Calculated properties

At the GGA-PBEsol level, polar o-ZrO₂ with 6.25% of the cations replaced by Y and 1.56% of the O sites left vacant as compensation ((111) film, 0% biaxial strain, Zr₃₀Y₂O₆₃ SQS cell, single domain, axis 1 = long axis, axis 3 ∥ P (fluorite reference)) (remark: not checked against measurements) shows a piezoelectric modulus e33 of -1.32 C/m², a piezoelectric modulus e31 of -1.11 C/m², a piezoelectric modulus e32 of -1.62 C/m², a piezoelectric modulus e15 of -0.17 C/m² and a piezoelectric modulus e24 of 0.77 C/m².
At the ωB97M-V//r2SCAN+rVV10 level, gaseous Ga(OCH3)3 (remark: only r2SCAN+rVV10 has a lab check's verdict) shows a dimerization energy per dimer, negative if bound of -2.17 eV.
At the r2SCAN with HSE06 band edges + a polaron self-interaction correction level, interstitial Na in rutile TiO2 [P42/mnm] (in the growth that favours it most, with chemical potentials relative to the elements of -1.44 eV for Na) (remark: a lower state may be missing; not checked against measurements) shows a defect formation energy at the valence band maximum (q = 0) of 2.75 eV.
According to B3LYP-D4/C-PCM with no outer waters, aqueous [In(C2H7NO)2(H2O)2]³⁺ (distorted octahedral, singlet, ligand bound by 2 alcohol OH and 2 amine N, protonated at coordinated alcohol O ×2; ligand, in any protonation state: ethanolamine) has a max. harmonic vib. freq. of 3794 cm-1.
According to r2SCAN+rVV10, tetragonal (P42/nmc) ZrO₂ co-doped with 3.12 at.% La and 3.12 at.% Ta (cation basis) (stress-free, Zr₃₀LaTaO₆₄ SQS supercell, one configuration) has an effective number of nearest neighbors of La of 7.8, an average length of bonds to La of 2.397 Å, an effective number of nearest neighbors of Zr of 6.6, an average length of bonds to Zr of 2.153 Å, an effective number of nearest neighbors of Ta of 4.4 and an average length of bonds to Ta of 1.934 Å.
At the ωB97M(2)//PBE0-D3(BJ) level, the gas-phase reaction SiCl3OCH(CH2N(CH3)2)(CH3) → CH3N(CH3)CH2C(CH3)O + SiHCl3 (remark: the same calculation in ωB97M-V missed its lab check on main-group barriers) shows an enthalpy of activation at 298 K for a single step of 250.8 kJ/mol.
According to scalar-relativistic MP2, a two-atom system of uncharged Be and Ti in free space (lowest-energy state found, with respect to the isolated atoms) (remark: not checked against measurements; less sure, as one determinant describes the pair poorly) has a V(r = 2.2 Å) of 0.206 eV.
At the r2SCAN + T-matrix and Boltzmann transport level, Se(Ge) in diamond-cubic germanium (neutral defects at 1e20 cm⁻³) (remark: this method missed its lab check; rough, as its electronic state depends on the k-points; sensitive to a small gap between the defect's levels) shows an average defect scattering rate of 0.5 THz phonons from the force-constant difference alone of 0.11 ns⁻¹, an average defect scattering rate of 1 THz phonons from the force-constant difference alone of 2.1 ns⁻¹, an average defect scattering rate of 1.5 THz phonons from the force-constant difference alone of 19 ns⁻¹, an average defect scattering rate of 2 THz phonons from the force-constant difference alone of 67 ns⁻¹, an average defect scattering rate of 3 THz phonons from the force-constant difference alone of 34 ns⁻¹ and an average defect scattering rate of 4 THz phonons from the force-constant difference alone of 23 ns⁻¹.